First-principles data

In4AlP4Sb in Imm2, +3% biaxial strain in the (001) plane, other dimensions held
functional: HSE06
onset of strong absorption (10 per μm): 2.205 eV
reflectance at 589 nm: 32.69 %
refractive index at 589 nm: 3.624
refractive index at 193 nm: 1.351
extinction coefficient at 193 nm: 2.499

Pb5Ge3O8 in #107
functional: revPBE0
remark: doubtful: the result may have an error that comes from the set-up or the analysis
onset of strong absorption (10 per μm): 3.545 eV

Zr2K2O5 in #12, lattice fixed to that of K2Ti2O5
functional: r²SCAN
onset of strong absorption (10 per μm): 5.432 eV
reflectance at 589 nm: 9.611 %
refractive index at 589 nm: 1.899
extinction coefficient at 589 nm: 0.000
refractive index at 193 nm: 2.465
extinction coefficient at 193 nm: 0.435

copper zinc silicon selenide in #31, at a pressure of 1.5 GPa
functional: PBEsol
onset of strong absorption (10 per μm): 2.261 eV
reflectance at 589 nm: 31.81 %
refractive index at 589 nm: 3.553
extinction coefficient at 589 nm: 0.336
refractive index at 193 nm: 2.003
extinction coefficient at 193 nm: 2.180

BaAl2TiO6 in R-3
functional: HSE06
onset of strong absorption (10 per μm): 5.250 eV
reflectance at 589 nm: 8.729 %
refractive index at 589 nm: 1.839
extinction coefficient at 589 nm: 0.000
refractive index at 193 nm: 1.978
extinction coefficient at 193 nm: 0.430

TlCsSe in #129
functional: PBEsol
onset of strong absorption (10 per μm): 2.292 eV
reflectance at 589 nm: 28.71 %
refractive index at 589 nm: 3.268
extinction coefficient at 589 nm: 0.347
refractive index at 193 nm: 1.343
extinction coefficient at 193 nm: 0.991

In2SnF6 in C2/m
functional: r²SCAN
onset of strong absorption (10 per μm): 2.779 eV
reflectance at 589 nm: 12.56 %
refractive index at 589 nm: 2.098
extinction coefficient at 589 nm: 0.000
refractive index at 193 nm: 1.425
extinction coefficient at 193 nm: 0.668

GaAl3O4 in #5, ε_biax = -1% in the (001) plane
functional: PBEsol
onset of strong absorption (10 per μm): 2.452 eV
reflectance at 589 nm: 18.52 %
refractive index at 589 nm: 2.511
extinction coefficient at 589 nm: 0.001
refractive index at 193 nm: 2.114
extinction coefficient at 193 nm: 0.744